{"formula": "In3AsSe3", "sg": "Pmn21, no. 31", "xc": "r2SCAN+rVV10", "mean electron effective mass [electron masses]": 0.12}